formula & space group & system & method & remark & result \\
\hline
interstitial molecular O$_{2}$ in amorphous In-Ga-Zn-O with In:Ga:Zn of 4:1:1 & - & - & HSE06 & a learned potential made the glass; not checked against measurements; it may sooner change its charge at most sites; a lower hop is often missed; one hop doesn't show how mobile it is; the sites that gave a value needn't be typical & standard deviation across sites adjoining voids of the lowest barrier height ΔE‡ for one-step relocation of O$_{2}$ (net charge 0) 0.88 eV \\
Mg3CdTe4 & P-43m & Al on Mg's site, an ordered alloy & HSE06 & spin-orbit coupling matters here, and is left out; the host's gap may be too narrow; this method missed its lab check & (1+/1−) thermodynamic transition level above the valence band edge 2.63 eV; (1+/1−) thermodynamic transition level below the conduction band edge 0.12 eV \\
step H$_{2}$O* → OH* + H* on p-cymene-precovered Ru(0001) (0.6 p-cymene/nm²) & - & 1.59 nm² cell, cymene: p-cymene & optB88-vdW//rev-vdW-DF2 & not checked against measurements & ΔE$_{r}$ (each adsorbed species calculated separately) -0.46 eV \\
beta-Ga$_{2}$O$_{3}$ & C2/m, no. 12 & Li-C pair (Li$_{i}$–C$_{O}$), S = 1/2 center of charge 0 and roughly C1 symmetry, on the O site coordinated by 4 Ga at 2.01 Å on average & PBEsol on HSE06 geometries & this charge is never the stable one & N↑ − N↓ summed over all C atoms 0.62 electrons; N↑ − N↓ summed over all Ga atoms 0.11 electrons; N↑ − N↓ summed over all Li atoms 0.00 electrons; N↑ − N↓ summed over all O atoms 0.27 electrons \\
amorphous Al$_{2}$O$_{3}$ film with TaN(001) top and bottom electrodes & - & mean line of the regular Al atoms 3 to 5.5 Å from the metal in the amorphous Al2O3 in a stack & r2SCAN ΔSCF & one small model of the interface; the stack has a lower, rebuilt form; the oxide's binding energies are probably too high & Al 2p BE (vs. E$_{F}$, calibrated to one measured line) 76.15 eV \\
Si segregated to the Σ11 (332)[1$\bar{1}$0] symmetric tilt GB in face-centred cubic Cu & - & occupying Cu lattice sites, 3.34 solutes per nm² & LAK + Landauer transport & the same calculation in r2SCAN missed its lab check on pure metals' clean boundaries; may not be converged & excess specific resistance relative to the clean boundary 0.103 fΩ m²; area-specific resistance 0.290 fΩ m²; R̄ 24.5 %; specific Landauer conductance (per unit area) 0.8461 ×10¹⁵ S/m² \\
surface step RuH(PF$_{3}$)$_{2}$(ads) → RuH(PF$_{3}$)(ads) + PF$_{3}$(ads) on RuSi(110) (CsCl type, Ru/Si termination) with 12.3 preadsorbed Si per nm² & - & in-plane cell area 0.97 nm² & harmonic transition-state theory on RPBE//rev-vdW-DF2 & the surface itself rearranges & log10(k$_{f}$/s⁻¹) at 200 °C 2.3; log10(k$_{f}$/s⁻¹) at 300 °C 4.3; log10(k$_{f}$/s⁻¹) at 400 °C 5.6; log10 of the site-normalized backward rate constant in s⁻¹ at unit coverages, 300 °C 8.3 \\
monoclinic HfO2 & P21/c & Sr on Hf's site next to interstitial F, in its lowest form at each charge & DD-r2SCAN & not checked against measurements & lowest eigenvalue of the elastic dipole tensor in charge state -3, with the Fermi level at the VBM (positive for lattice expansion) 19.0 eV; intermediate principal double-force moment of the defect (elastic dipole, positive = expansive), charge -3, Fermi level at the top of the valence band 22.9 eV; P$_{1}$ in the -3 charge state for E$_{F}$ = E$_{v}$ (elastic dipole principal values ordered P$_{1}$ ≥ P$_{2}$ ≥ P$_{3}$, positive for dilatation of the crystal) 32.4 eV \\
an intermediate of the gas-phase protolysis Nb(OH)3Cl2 + H2O → Nb(OH)4Cl + HCl & - & singlet, whose only reacting bonds are the old H-O and the new Nb-O & PW6B95-D3(BJ)//ωB97X-D3(BJ) & not checked against measurements & ΔH(298 K) relative to separated reactants -4.0 kJ/mol \\
clean (100) surface of TiN & - & reaction Zr(NEtMe)4 → Zr(NEtMe)3* + NEtMe* (dissociative adsorption), A = 1.16 nm² per surface cell & rev-vdW-DF2//r2SCAN+rVV10 & not checked against measurements & adsorption energy prior to reaction, negative for binding -2.48 eV; reaction energy relative to the separated reactants -1.96 eV; reaction energy ΔE, separated reactants → product, at the most favorable site found -2.31 eV \\
gaseous SiCl2(OSiMe3) & - & name: dichloro(trimethylsiloxo)silicon & CCSD(T)//ωB97X-D3(BJ) & not checked against measurements & ionisation energy (vertical) 8.62 eV; adiabatic ionisation potential (AIP) 6.95 eV; vertical electron affinity 1.44 eV; adiabatic electron affinity (AEA) 2.56 eV; anion VDE 3.58 eV \\
TS3, NH$_{3}$-assisted Si-Ge hydrolysis of Si(GeH$_{3}$)$_{3}$-GeH$_{3}$ (SiGe cluster), aq. & - & 3 further explicit waters, etchant at 1 mol/L, associative path; at this point: H transfer & ωB97M-V/SMD//B3LYP-D4 & - & q$_{IAO}$(central Si) 0.63 e; IAO charge on the leaving Ge -0.12 e \\
the aqueous cleavage of the Ga-P bond of Ga(OH)2(H2O)-PH2 (a cluster model of GaP) by H3PO4 & - & no further explicit waters, etchant at 1 mol/L, a path on which the metal first binds the new group & ωB97M-V/SMD//B3LYP-D4 & this method missed its lab check; the change with temperature is unreliable; the metal has fewer neighbors than in many solids, so may react far more easily than its film; the metal may hold too few waters; ωB97M-V's barriers on metals are below measured ones & ΔG‡ at 80 °C (maximum rise in G from the reactants or any prior minimum) 64.4 kJ/mol; decadic logarithm of the Eyring–Polanyi rate per bond in s⁻¹ at 80 °C with etchant at 1 mol dm⁻³ 3.3; ΔG‡ at 160 °C (maximum rise in G from the reactants or any prior minimum) 64.9 kJ/mol; decadic logarithm of the Eyring–Polanyi rate per bond in s⁻¹ at 160 °C with etchant at 1 mol dm⁻³ 5.1 \\
thermal (non-plasma) ABC-type ALD of Ni on Ni(111) with A = NiCp2, B = CH$_{3}$CH$_{2}$I, C = H$_{2}$ & - & doses: 10 Pa for 2 s then 100 Pa for 10 s then 100 Pa for 10 s, with 5 s purges & a mean-field microkinetic model on rev-vdW-DF2 (worse than guessing on published processes) & this model missed its lab check; the model has no sink for the precursor's carbon, so any that stays limits growth; the precursor may go on decomposing, so the real window may end far lower; the film may be impure & ALD window lower temperature limit, 50–400 °C scan 275 °C \\
2H-MoTe2 & P63/mmc & interstitial W & r2SCAN+rVV10 & - & d$_{min}$(W–Mo), q = +2 2.47 Å; d$_{min}$(W–Mo), q = +1 2.59 Å; d$_{min}$(W–Mo), q = -1 2.59 Å \\
otherwise clean Si(001)(2×1) & - & reaction CH3* + H* → CH4(g) (recombinative desorption) at facing atoms of two dimer rows (Si-CH3 and Ge-H), in-plane supercell area of 2.36 nm² & r2SCAN+rVV10 & this method missed its lab check on barriers; a bare dimer is flat rather than buckled in some state; a spin crossing wasn't calculated; a structure isn't fully relaxed & transition-state energy relative to the adsorbed products 0.98 eV \\